Calculated properties

Q: What does HSE06 give for a near-interface C vacancy, SiO2 on the polar faces of 4H SiC, model no. 3 (z = 5.8 Å on the 4H-SiC side of interface 2 (C-face (000-1) 4H-SiC against SiO2), bonded to 4 Si atoms) (remark: one site in one model; this method missed its lab check)?
A: The optical transition level for charge +2 → +1 above EV of 4H-SiC is 1.99 eV, the relaxation energy after the vertical transition from charge +2 to +1 is 0.52 eV, the optical transition level for charge +1 → +2 above EV of 4H-SiC is 0.82 eV, the relaxation energy after the vertical transition from charge +1 to +2 is 0.66 eV and the ΔQ between the relaxed geometries of charge states +2 and +1 is 2.1 amu^½ Å.